At the r2SCAN+rVV10 level, a bilayer of WSSe (Se-W-S from the bottom) on WSSe (S-W-Se from the bottom) midway between AbA BcB and AbA CaC stacking (sites lettered from the bottom, anions in capitals, doped by two symmetric gates, carriers at 300 K, atoms held fixed) (remark: not checked against measurements) shows an electronic free energy relative to AbA BcB stacking with 3×10¹³ holes per cm² of 13.00 meV per unit cell, an electronic free energy relative to AbA BcB stacking with 1×10¹³ holes per cm² of 12.84 meV per unit cell, an electronic free energy relative to AbA BcB stacking with 0.3×10¹³ holes per cm² of 12.73 meV per unit cell, an electronic free energy relative to AbA BcB stacking with no carriers of 12.68 meV per unit cell, an electronic free energy relative to AbA BcB stacking with 0.3×10¹³ electrons per cm² of 12.67 meV per unit cell and an electronic free energy relative to AbA BcB stacking with 1×10¹³ electrons per cm² of 12.64 meV per unit cell.